Computed values

Task: estimate the LDA on rescaled PBEsol geometries result for a kink in the densely packed steps, which alternate between type A and type B, on the (0001) facet of Ru (space group P6$_{3}$/mmc, No. 194) (unreconstructed, from vicinal ($\bar{1}$ 4 $\bar{3}$ 25), kink spacing 9.4 Å, terrace width 8.3 Å, averaged over A and B steps) (remark: the same calculation in r2SCAN+rVV10 missed its lab check).
Answer: inverse linear density of thermal kinks estimated at 25 °C with no kink–kink interaction 70000 nm

Task: estimate the LDA on rescaled PBEsol geometries result for a kink in the step along [1-11] on the (110) surface of Mo (space group Im-3m) (unreconstructed, from the vicinal (13 11 -4) and (11 7 -2) surfaces with kinks 9.0 and 7.2 Å apart and terraces 9.2 and 8.6 Å wide, mean of its two sorts of kink) (remark: the same calculation in r2SCAN+rVV10 missed its lab check).
Answer: inverse linear density of thermal kinks estimated at 25 °C with no kink–kink interaction 27000 nm